Within r2SCAN, BaSr3Si2O8 (#4) is found to have a formation enthalpy of -3.3 eV/atom. Au5Zn4Al (P4/mmm) was studied in r2SCAN, where its formation enthalpy equals -0.2 eV/atom. KBaSr2Bi4O12 (#1) was studied in r2SCAN, from the optical spectrum, where its intraband plasma frequency equals 2.18 eV. Within r2SCAN, ZrPd2Pt (#123) is found to have a calculated density of 12.84 g/cm^3, an energy relative to competing phases of 8 meV/atom and a DOS(E_F) of 0.19 per eV per atom. A (0001)-oriented surface of Ca3Ga4C6 (#191) was studied in r2SCAN, where its surface energy γ equals 0.5 J/m^2. Mg4HgCd3Zn4As8 (#80) was studied in r2SCAN, where its modulus of elasticity in shear equals 25 GPa and its elastic modulus equals 65 GPa. DyCu2Al2 (#139) was studied in phonons alone in r2SCAN, at 300 K, where its r2SCAN electron mean free path at 300 K equals 9.3 nm. Within r2SCAN, C14 VBe2 is found to have a bulk elastic modulus of 155 GPa.